| Crystal | Space group | Case | Method | Volume [Å³ per atom] |
|---|---|---|---|---|
| Co-Cu compound Co₄Cu | Cm, no. 8 | -1% uniaxial strain along [100] | DFT-PBEsol | 10.5 |